First-principles data

Q: What does HSE06 give for F on a 3-fold site in a 3 nm HfO2 film over a 1.45 nm SiO2 interfacial layer with a −0.14 V dipole layer?
A: The binding energy is 0.000 eV.

Task: estimate the VASP (PBE-D3) result for the C2H4···Ca adsorption complex with Ca embedded in MgO(001) at −2% substrate strain.
Answer: binding energy 0.311 eV

Q: What does VASP (PBE-D3) give for the NaF(001) surface with adsorbed N2?
A: The binding energy is 0.0822 eV.